DFT results

HfNiGa (P6̄2m), Zn_Ga center, 1 in every 9 substituted
functional: optB88-vdW
remark: doubtful: it includes the strain energy of another functional's geometry
substitutional energy: 0.5 eV

Al₈PAs₅Sb₂ (Cm), Zn_Al center (site 3 of 8), 1 in every 24 substituted
functional: GGA-PBEsol
remark: doubtful
substitutional energy: 0.9 eV

Cu2SiSSe2 (Cmc21), Al substituting for Si, 1 in 6
functional: PET-OMat-S (machine-learned potential)
substitutional energy: -1.4 eV

V₃CrMn (C2/c), Re_Mn center, 1 in every 6 substituted
functional: PET-OMat-S (machine-learned potential)
substitutional energy: -0.1 eV

W₂MoS₅Te (P3m1), P_S center (site 2 of 5), 1 in every 20 substituted
functional: LDA
remark: doubtful: it includes the strain energy of another functional's geometry
substitutional energy: 1.6 eV

chalcopyrite ZnGeAs2 (I-42d), Ti substituting for Zn, 1 in 8
functional: MACE-MPA-0 (machine-learned potential)
substitutional energy: 0.4 eV

Au₂Cu₂SnBi (I4mm), Ag_Au center (next to 1 Au, 4 Bi, 4 Cu and 1 Sn), 1 in every 10 substituted
functional: PET-OMat-S (machine-learned potential)
substitutional energy: 0.4 eV

MAX-phase Mo₂GaC, Co_Ga center, 1 in every 8 substituted
functional: r²SCAN
substitutional energy: 1.3 eV